Computed values

YReSi [P4/nmm], on the lattice of YMnSi | r²SCAN | density of states within about 0.2 eV of the Fermi level 0.738 states/eV per atom
epsilon-ZrH$_{2}$, P = 12 GPa | DFT-LDA | density of states within about 0.2 eV of the Fermi level 0.154 states/eV per atom | Drude plasma energy (mean over directions) 4.091 eV | Drude plasma energy (in the basal plane) 4.013 eV | Drude plasma energy (along c) 4.243 eV | resistivity times mean free path, ρλ (mean over directions) 18.61 10⁻¹⁶ Ω m² | resistivity times mean free path, ρλ (in the basal plane) 19.34 10⁻¹⁶ Ω m²
In4AlPAs4 [I4mm] | GGA-PBE (remark: doubtful) | density of states within about 0.2 eV of the Fermi level 0.453 states/eV per atom
TaNbS$_{5}$ (tantalum niobium sulfide) [Amm2, orthorhombic], P = 6 GPa | optB88-vdW | density of states within about 0.2 eV of the Fermi level 0.589 states/eV per atom